Simulation summary

When MnW3Co8 (space group P-4m2) is calculated with DFT (PBEsol), the lowest zone-centre optic mode frequency (negative when imaginary) is -61.30 cm^-1.
We ran r²SCAN+D3(BJ) on HgInTeI (space group P3m1) (ε_biax = -0.8% in the (0001) plane) and found that its calculated E_gap is 1.3 eV.
We ran DFT (PBEsol) on K5AgAs2 (space group R-3m) and found that its enthalpy of formation is -0.3 eV per atom.
When NbVRu3Pb2 (space group R3m) (on the lattice of NbVRu3Ge2) is calculated with r2SCAN meta-GGA, the mean distance to the closest neighbouring atom is 2.544 Å and the avg. 1NN shell distance (Pb site) is 2.797 Å.
When Co4NiPd3 (space group R-3m) is calculated with EAM (force field), the volume is 13 A^3/atom.
When Pd3Ag (space group Cmmm) is calculated with DFT (PBEsol), the DOS near E_F (about ±0.2 eV) is 1.139 states/eV per atom, the ⟨v_F⟩ is 3.314 10⁵ m/s, the Voigt–Reuss–Hill shear modulus is 59.39 GPa, the polycrystalline Young's modulus (Hill) is 160.6 GPa, the ν_VRH is 0.352 and the polycrystalline longitudinal elastic wave velocity v_l is 4.686 km s⁻¹.
When Cs4Te3Se (space group Pm) is calculated with TASK, the 589 nm reflectivity is 13.76 %, the refractive index at 589 nm is 2.179, the optical extinction coefficient at a wavelength of 589 nm is 0.005, the refractive index at 193 nm is 1.814 and the optical extinction coefficient at a wavelength of 193 nm is 1.115.
When MgLaAgPb2 (space group I-4m2) is calculated with HSE06 hybrid DFT, the calculated E_gap is 0.0 eV.
When KCoC4O4 (space group I-4) is calculated with r2SCAN meta-GGA, the crystallographic density D_x is 2.101 g cm⁻³, the mean distance to the closest neighbouring atom is 1.386 Å, the a is 8.156 Å, the unit cell dimension c is 4.992 Å and the mean bond length between the K site and its 4 nearest neighbours is 2.772 Å.
We ran r2SCAN meta-GGA on BaBiCuTe2Se (space group Cmc21) and found that its conduction-band effective mass is 0.20 mₑ.
When RuNi2Ge4 (space group R-3m) is calculated with r2SCAN meta-GGA, the volume is 15 A^3/atom.
We ran HSE06 hybrid DFT on In3Al2BP6 (space group P3m1) and found that its volume is 22 A^3/atom.
We ran GW (G0W0 from HSE06) on Si5Ge4Sn (space group Imm2) (at 2 GPa) and found that its calculated direct gap E_g,dir is 0.662 eV.
We ran r2SCAN meta-GGA on Ru3Rh4Co (space group Amm2) and found that its DOS near E_F (about ±0.2 eV) is 1.157 states/eV per atom, its spin polarization P close to the Fermi level is 4.07 % and its largest on-site spin moment is 1.942 μ_B.
When BaAl2In2O7 (space group P63/m) (at a pressure of 4.5 GPa) is calculated with HSEsol, the compression modulus is 167 GPa.
When C14H16Cu2N8S4 (space group P-1) is calculated with r²SCAN+rVV10, the magnetization M is 0.0 Bohr magnetons per atom.